Formula & Space group & Case & Functional & Remark & Result \\
\hline
Ir(CH$_2$CHCH$_2$)$_3$(ads) → Ir(CH$_2$CHCH$_2$)$_2$(ads) + CH$_2$CHCH$_2$(ads) on Ir(211) & - & - & rev-vdW-DF2 & this method missed its lab check & activation barrier relative to the adsorbed reactant 0.21 eV; transition-state energy relative to the gas-phase reactant -5.31 eV \\
atomic H adsorbed on 4H-SiC(0001), with one OH on each top Si atom & - & coverage 1.02 per nm² & rev-vdW-DF2//r2SCAN+rVV10 & not checked against measurements; an idealized termination & binding energy to the surface (negative if bound) -0.06 eV; adsorption energy with respect to 1/2 H$_2$(g) 2.37 eV \\
an O vacancy with added NH near the interface of amorphous HfO2 on amorphous InGaZn4O7 & - & 0.2 Å into the amorphous HfO2 from interface 1 & DFT (r2SCAN) & one site in one model; the glass itself may hold the carrier; the passivant doesn't stay bonded at the defect; includes a wider rearrangement of the stack; the same calculation in HSE06 missed its lab check & (+3/0) charge transition level above the VBM of amorphous InGaZn$_4$O$_7$ 1.03 eV \\
interstitial Ru atom in a-SiC:H with 42% H & - & charge 0, mean over cells & DFT (r2SCAN) & the glass is a bond-switching model & net spin moment at the start of migration 0 μ_B; first-neighbor distance of Ru at the starting point of the migration path 1.59 Å; lattice strain energy of the amorphous network before the migration jump 4.80 eV \\
amorphous SiO2 with 4.1 OH per nm² & - & bis(2,4-dimethylpentadienyl)ruthenium adsorbed on a full inhibitor layer of bis(dimethylamino)dimethylsilane (bound by SiMe2(NMe2)2 + H* → SiC4H12N* + C2H7N; 2.1 per nm²), less one molecule per cell,, 1.45 nm² cell, gas at 10 Pa & transition-state theory on r2SCAN+rVV10 & not checked against measurements; one patch of a glass that a learned potential made; the reference layer relaxed to a lower form; the slab has a lower form; with estimated vibrations & log10 of the equilibrium fractional coverage of the molecular (non-dissociated) precursor state at 250 °C, ignoring its reactions -8.4 \\
OH-terminated a-WO$_3$ (4.1 OH/nm²) as a model for tungsten native oxide & - & reaction [C4H12NSi]H* + Hf(NMe2)4 → [C4H12NSi]Hf(NMe2)3* + HNMe2 (Hf(NMe2)4 = tetrakis(dimethylamido)hafnium) at a full inhibitor layer of bis(dimethylamino)dimethylsilane (bound by SiMe2(NMe2)2 + 2 H* → SiC4H13N* + C2H7N; 2.0 per nm²), 1.46 nm² cell & optB88-vdW//r2SCAN+rVV10 & not checked against measurements; one patch of a glass that a learned potential made; other bonds change too; the reference layer relaxed to a lower form & energy change of reaction from isolated reactants to adsorbed products -1.54 eV; overall energy change of reaction from isolated reactants to isolated products -0.42 eV \\
nickel monosilicide (NiSi) & No. 62 & isolated [001] wire in vacuum, 1.07 nm in diameter,, 42 atoms per repeat, as Ni21Si21 & DFT (r2SCAN) & not checked against measurements; partly reconstructed from the ideal cut & formation energy per atom relative to the parent bulk crystal at 0 K 0.570 eV per atom; surface excess energy based on nominal area at 0 K 2.05 J m⁻² \\
alpha-aluminium oxide & - & Al interstitial ($\mathrm{Al_{i}}$), charge +1, atom: Al with 6 O at 1.94 to 2.16 Å and 2 Al at 2.18 to 2.40 Å, part of the defect & HSE06 ΔSCF on r2SCAN geometries & such values missed their lab check, which had only other elements & Al 2p binding energy shift with respect to the pristine bulk -1.33 eV \\
SiN(CH$_3$)$_2$* dissociation to N(CH$_3$)$_2$* + Si* at the Si-terminated NbSi$_2$(10-12) surface & - & - & optB88-vdW//rev-vdW-DF2 & the same calculation in rev-vdW-DF2 missed its lab check; a lower path, on which other bonds change too, may exist & activation barrier relative to the adsorbed reactant 0.82 eV \\
HfO2/nitrided SiO2 on Si(001) & - & mean line of the regular O atoms inside the amorphous SiO2 on the channel's upper face in a stack & PBEsol ΔSCF on HSE06 geometries & one small model of the interface & O 1s core-level binding energy referenced to the Si VBM, calibrated against one measured line 532.21 eV \\
Mo(110) (clean surface) & - & reaction MoO2Cl2 → MoO2Cl* + Cl* at a full inhibitor layer of trimethoxy(phenyl)silane (bound by SiPh(OMe)3 → SiC9H13O3* + ½ H2; 1.3 per nm²), 1.54 nm² cell, gas at 10 Pa & transition-state theory on optB88-vdW//r2SCAN+rVV10 & not checked against measurements; an unconfirmed saddle; with estimated vibrations & k$_B$ T² d ln k/dT for the reaction from the adsorbed state at 400 °C 0.28 eV; base-10 logarithm of the unimolecular rate constant from the adsorbed state in s⁻¹ at 400 °C 11.1; base-10 logarithm of the reverse rate coefficient in s⁻¹ at 400 °C 8.1; log10 of the site-normalised forward rate (s⁻¹) at 400 °C, reverse step neglected 4.2 \\
glassy InGaZnO$_4$ & - & O atom (neighbours Ga at 1.90 Å (which has 4 O), In at 2.12 Å (5 O), In at 2.30 Å (5 O), In at 2.59 Å (6 O); 3.93 Å from the defect) at an O vacancy (charge +2; the missing O was bonded to 1 In, 1 Ga and 1 Zn; nearest metals In at 2.2 Å, Ga at 2.4 Å, Zn at 2.7 Å, Zn at 2.8 Å and In at 3.2 Å), 1 eV broadening, energy scale calibrated to ZnO's measured peak & LAK with a full core hole on r2SCAN geometries & not checked against measurements; a learned potential made the glass & X-ray absorption cross-section σ at O K-edge peak 1 of 2 1.43 Mb; X-ray absorption cross-section σ at the 2nd of 2 O K-edge peaks 0.79 Mb \\
shorted ferroelectric capacitor with P4mm BaTiO$_3$(001) meeting the terminal Ni plane of NiAl(001) at both interfaces & - & 16 cation planes thick, ending in TiO2 below and BaO above, CsCl-type NiAl strained to fit the film, abrupt single-domain model, polarized toward the top interface & RPBE on r2SCAN+rVV10 geometries & not checked against measurements; a band edge is near the Fermi level in r2SCAN+rVV10, so carriers may spill into the film & out-of-plane E-field in the film (negative if depolarizing) 0.0 MV/cm \\
gaseous Ta(CH3)4Cl & - & - & ωB97X-D3(BJ) & - & magnitude of the dipole moment 1.92 D \\
diamond cubic elemental silicon & No. 227 & substitutional Zn impurity paired with the F interstitial ($\mathrm{Zn_{Si}}$–$\mathrm{F_{i}}$), charge +1, spin 1, about Cs symmetry, nucleus: Si with 3 Si at 2.32 to 2.34 Å and 1 Zn at 2.42 Å, 4.2 Å from the atom with the most spin, mean of 2 alike & r2SCAN on HSE06 geometries & the ground state is unsure; not fully relaxed; sensitive to the k-mesh & Voronoi spin population of the atom 0.191 electrons \\
CsCl-type ruthenium monoaluminide & - & Ti at the Al position ($\mathrm{Ti_{Al}}$) & RPBE & not checked against measurements & one third of the trace of the isotropic elastic dipole tensor, Tr(P)/3 (positive if the defect expands the lattice) 2.8 eV \\